Computed values

* normal spinel dimagnesium titanate [No. 227], electrons in the conduction band: r2SCAN+SOC (remark: The electrons are so heavy that they may hop rather than move in bands, which the calculation assumes) 900 K Seebeck coefficient when doped to 1e+18 carriers per cubic centimeter -942 uV/K, 900 K Seebeck coefficient when doped to 1e+19 carriers per cubic centimeter -744 uV/K, 900 K Seebeck coefficient when doped to 1e+20 carriers per cubic centimeter -546 uV/K, 900 K Seebeck coefficient when doped to 1e+21 carriers per cubic centimeter -347 uV/K
* CuYBaTe₃ [No. 63], electrons in the conduction band: r2SCAN+SOC (remark: The undoped crystal's own electrons and holes change the coefficient by 10 μV/K or more up to 10¹⁸ per cm³ at 600 K and up to 10¹⁹ at 900 K, and the second set's often at heavier doping and lower temperature too. Those values hang on the gap, and on giving electrons and holes the same relaxation time. r2SCAN usually makes a gap too narrow. HSE06 gives these bands a gap of 0.90 eV) 900 K Seebeck coefficient when doped to 1e+18 carriers per cubic centimeter -181 uV/K, 900 K Seebeck coefficient when doped to 1e+19 carriers per cubic centimeter -350 uV/K, 900 K Seebeck coefficient when doped to 1e+20 carriers per cubic centimeter -181 uV/K
* SrLuCuS3 [Cmcm], electrons: HSE06+SOC 900 K Seebeck coefficient when doped to 1e+18 carriers per cubic centimeter -568 uV/K, 900 K Seebeck coefficient when doped to 1e+19 carriers per cubic centimeter -371 uV/K, 900 K Seebeck coefficient when doped to 1e+20 carriers per cubic centimeter -184 uV/K
* Cu₄SiP₈ [No. 88], electrons in the conduction band: HSE06+SOC 900 K Seebeck coefficient when doped to 1e+18 carriers per cubic centimeter -722 uV/K, 900 K Seebeck coefficient when doped to 1e+19 carriers per cubic centimeter -524 uV/K, 900 K Seebeck coefficient when doped to 1e+20 carriers per cubic centimeter -328 uV/K, 900 K Seebeck coefficient when doped to 1e+21 carriers per cubic centimeter -143 uV/K
* ZnH4C4O4 [C2/c], electrons: r2SCAN+SOC 900 K Seebeck coefficient when doped to 1e+18 carriers per cubic centimeter -830 uV/K, 900 K Seebeck coefficient when doped to 1e+19 carriers per cubic centimeter -631 uV/K, 900 K Seebeck coefficient when doped to 1e+20 carriers per cubic centimeter -433 uV/K, 900 K Seebeck coefficient when doped to 1e+21 carriers per cubic centimeter -234 uV/K
* InAg₂BSe₄ [No. 82], electrons in the conduction band: HSE06+SOC 900 K Seebeck coefficient when doped to 1e+18 carriers per cubic centimeter -386 uV/K, 900 K Seebeck coefficient when doped to 1e+19 carriers per cubic centimeter -199 uV/K, 900 K Seebeck coefficient when doped to 1e+20 carriers per cubic centimeter -69 uV/K
* PbGeP₂O₈ [No. 15], electrons in the conduction band: HSE06+SOC 900 K Seebeck coefficient when doped to 1e+18 carriers per cubic centimeter -662 uV/K, 900 K Seebeck coefficient when doped to 1e+19 carriers per cubic centimeter -464 uV/K, 900 K Seebeck coefficient when doped to 1e+20 carriers per cubic centimeter -271 uV/K, 900 K Seebeck coefficient when doped to 1e+21 carriers per cubic centimeter -107 uV/K
* La3Au3Sb4 [I-43d], electrons: r2SCAN+SOC (remark: The undoped crystal's own electrons and holes change the coefficient by 10 μV/K or more up to 10¹⁸ per cm³ at 600 K and up to 10¹⁹ at 900 K, and the second set's often at heavier doping and lower temperature too. Those values hang on the gap, and on giving electrons and holes the same relaxation time. r2SCAN usually makes a gap too narrow. HSE06 gives these bands a gap of 0.77 eV) 900 K Seebeck coefficient when doped to 1e+18 carriers per cubic centimeter -304 uV/K, 900 K Seebeck coefficient when doped to 1e+19 carriers per cubic centimeter -394 uV/K, 900 K Seebeck coefficient when doped to 1e+20 carriers per cubic centimeter -259 uV/K, 900 K Seebeck coefficient when doped to 1e+21 carriers per cubic centimeter -96 uV/K
* BiLuO₃ [No. 15], electrons in the conduction band: r2SCAN+SOC 900 K Seebeck coefficient when doped to 1e+18 carriers per cubic centimeter -633 uV/K, 900 K Seebeck coefficient when doped to 1e+19 carriers per cubic centimeter -436 uV/K, 900 K Seebeck coefficient when doped to 1e+20 carriers per cubic centimeter -248 uV/K, 900 K Seebeck coefficient when doped to 1e+21 carriers per cubic centimeter -102 uV/K
* lanthanum calcium borate (CaLa₂B₁₀O₁₉) [No. 5], p-type carriers: r2SCAN+SOC (remark: The holes are so heavy that they may hop rather than move in bands, which the calculation assumes) 900 K Seebeck coefficient when doped to 1e+18 carriers per cubic centimeter 915 uV/K, 900 K Seebeck coefficient when doped to 1e+19 carriers per cubic centimeter 716 uV/K, 900 K Seebeck coefficient when doped to 1e+20 carriers per cubic centimeter 518 uV/K, 900 K Seebeck coefficient when doped to 1e+21 carriers per cubic centimeter 319 uV/K
* HgPb₂O₂Cl₂ [No. 12], p-type carriers: r2SCAN+SOC 900 K Seebeck coefficient when doped to 1e+18 carriers per cubic centimeter 678 uV/K, 900 K Seebeck coefficient when doped to 1e+19 carriers per cubic centimeter 480 uV/K, 900 K Seebeck coefficient when doped to 1e+20 carriers per cubic centimeter 288 uV/K, 900 K Seebeck coefficient when doped to 1e+21 carriers per cubic centimeter 129 uV/K
* Ca₃Te₂S [No. 164], p-type carriers: r2SCAN+SOC 900 K Seebeck coefficient when doped to 1e+18 carriers per cubic centimeter 556 uV/K, 900 K Seebeck coefficient when doped to 1e+19 carriers per cubic centimeter 360 uV/K, 900 K Seebeck coefficient when doped to 1e+20 carriers per cubic centimeter 181 uV/K, 900 K Seebeck coefficient when doped to 1e+21 carriers per cubic centimeter 72 uV/K
* BeCd₄Se₅ [No. 82], p-type carriers: r2SCAN+SOC 900 K Seebeck coefficient when doped to 1e+18 carriers per cubic centimeter 686 uV/K, 900 K Seebeck coefficient when doped to 1e+19 carriers per cubic centimeter 488 uV/K, 900 K Seebeck coefficient when doped to 1e+20 carriers per cubic centimeter 295 uV/K, 900 K Seebeck coefficient when doped to 1e+21 carriers per cubic centimeter 129 uV/K
* chalcopyrite cadmium germanium diphosphide [No. 122], electrons in the conduction band: HSE06+SOC 900 K Seebeck coefficient when doped to 1e+18 carriers per cubic centimeter -513 uV/K, 900 K Seebeck coefficient when doped to 1e+19 carriers per cubic centimeter -339 uV/K, 900 K Seebeck coefficient when doped to 1e+20 carriers per cubic centimeter -233 uV/K, 900 K Seebeck coefficient when doped to 1e+21 carriers per cubic centimeter -125 uV/K
* AlInZnSe₄ [No. 82], electrons in the conduction band: HSE06+SOC 900 K Seebeck coefficient when doped to 1e+18 carriers per cubic centimeter -435 uV/K, 900 K Seebeck coefficient when doped to 1e+19 carriers per cubic centimeter -245 uV/K, 900 K Seebeck coefficient when doped to 1e+20 carriers per cubic centimeter -111 uV/K
* BaZnB2O5 [C2], electrons: r2SCAN+SOC 900 K Seebeck coefficient when doped to 1e+18 carriers per cubic centimeter -554 uV/K, 900 K Seebeck coefficient when doped to 1e+19 carriers per cubic centimeter -357 uV/K, 900 K Seebeck coefficient when doped to 1e+20 carriers per cubic centimeter -172 uV/K
* Ta₃YN₆ [No. 11], electrons in the conduction band: HSE06+SOC 900 K Seebeck coefficient when doped to 1e+18 carriers per cubic centimeter -596 uV/K, 900 K Seebeck coefficient when doped to 1e+19 carriers per cubic centimeter -400 uV/K, 900 K Seebeck coefficient when doped to 1e+20 carriers per cubic centimeter -208 uV/K, 900 K Seebeck coefficient when doped to 1e+21 carriers per cubic centimeter -48 uV/K
* Nb3S5 [P1], electrons: HSE06+SOC 900 K Seebeck coefficient when doped to 1e+18 carriers per cubic centimeter 32 uV/K, 900 K Seebeck coefficient when doped to 1e+19 carriers per cubic centimeter 29 uV/K, 900 K Seebeck coefficient when doped to 1e+20 carriers per cubic centimeter -3 uV/K, 900 K Seebeck coefficient when doped to 1e+21 carriers per cubic centimeter -61 uV/K
* half-Heusler TiNiSn [F-43m], electrons: r2SCAN+SOC (remark: The undoped crystal's own electrons and holes change the coefficient by 10 μV/K or more up to 10¹⁹ per cm³ at 600 K and up to 10²⁰ at 900 K, and the second set's often at heavier doping and lower temperature too. Those values hang on the gap, and on giving electrons and holes the same relaxation time. HSE06 gives these bands a gap of 0.60 eV) 900 K Seebeck coefficient when doped to 1e+18 carriers per cubic centimeter -67 uV/K, 900 K Seebeck coefficient when doped to 1e+19 carriers per cubic centimeter -146 uV/K, 900 K Seebeck coefficient when doped to 1e+20 carriers per cubic centimeter -311 uV/K, 900 K Seebeck coefficient when doped to 1e+21 carriers per cubic centimeter -159 uV/K
* strontium cyanate (SrC₂O₂N₂) [No. 161], electrons in the conduction band: r2SCAN+SOC 900 K Seebeck coefficient when doped to 1e+18 carriers per cubic centimeter -799 uV/K, 900 K Seebeck coefficient when doped to 1e+19 carriers per cubic centimeter -601 uV/K, 900 K Seebeck coefficient when doped to 1e+20 carriers per cubic centimeter -402 uV/K, 900 K Seebeck coefficient when doped to 1e+21 carriers per cubic centimeter -205 uV/K
* ScLu₃O₆ [No. 148], p-type carriers: r2SCAN+SOC (remark: The holes are so heavy that they may hop rather than move in bands, which the calculation assumes) 900 K Seebeck coefficient when doped to 1e+18 carriers per cubic centimeter 867 uV/K, 900 K Seebeck coefficient when doped to 1e+19 carriers per cubic centimeter 668 uV/K, 900 K Seebeck coefficient when doped to 1e+20 carriers per cubic centimeter 470 uV/K, 900 K Seebeck coefficient when doped to 1e+21 carriers per cubic centimeter 273 uV/K
* monoclinic rubidium tantalate, electrons in the conduction band: HSE06+SOC 900 K Seebeck coefficient when doped to 1e+18 carriers per cubic centimeter -716 uV/K, 900 K Seebeck coefficient when doped to 1e+19 carriers per cubic centimeter -518 uV/K, 900 K Seebeck coefficient when doped to 1e+20 carriers per cubic centimeter -318 uV/K, 900 K Seebeck coefficient when doped to 1e+21 carriers per cubic centimeter -109 uV/K
* Y2Pt2O7 [Fd-3m], holes: r2SCAN+SOC (remark: The holes are so heavy that they may hop rather than move in bands, which the calculation assumes) 900 K Seebeck coefficient when doped to 1e+18 carriers per cubic centimeter 856 uV/K, 900 K Seebeck coefficient when doped to 1e+19 carriers per cubic centimeter 660 uV/K, 900 K Seebeck coefficient when doped to 1e+20 carriers per cubic centimeter 462 uV/K, 900 K Seebeck coefficient when doped to 1e+21 carriers per cubic centimeter 262 uV/K
* AgGa2AsSe2 [I-4m2], electrons: r2SCAN+SOC (remark: The undoped crystal's own electrons and holes change the coefficient by 10 μV/K or more up to 10¹⁸ per cm³ at 600 K and up to 10¹⁸ at 900 K, and the second set's often at heavier doping and lower temperature too. Those values hang on the gap, and on giving electrons and holes the same relaxation time. r2SCAN usually makes a gap too narrow. HSE06 gives these bands a gap of 0.84 eV) 900 K Seebeck coefficient when doped to 1e+18 carriers per cubic centimeter -170 uV/K, 900 K Seebeck coefficient when doped to 1e+19 carriers per cubic centimeter -154 uV/K, 900 K Seebeck coefficient when doped to 1e+20 carriers per cubic centimeter -81 uV/K